monoclinic zirconia, Mg(Zr)–Ta(Zr) pair, charge 0, spin 1/2, about C1 symmetry, nucleus: Ta with 7 O at 1.87 to 2.29 Å, part of the defect, 4.26 Å from the atom with the most spin by PBEsol on HSE06 geometries (remark: transition-metal guests' couplings missed their lab check; this charge is never the stable one; the PAW potential made test molecules' isotropic parts too large; the isotropic part lacks core polarization) → isotropic part a_iso of the ¹⁸¹Ta hyperfine tensor -1.50 MHz
monoclinic hafnium oxide, Lu(Hf)–Ta(Hf) pair, charge +1, spin 1/2, about C1 symmetry, nucleus: Ta with 7 O at 1.91 to 2.21 Å, part of the defect, 3.71 Å from the atom with the most spin by DD-PBE0 on HSE06 geometries (remark: transition-metal guests' couplings missed their lab check; the PAW potential made test molecules' isotropic parts too large; the isotropic part lacks core polarization) → isotropic part a_iso of the ¹⁸¹Ta hyperfine tensor -3.05 MHz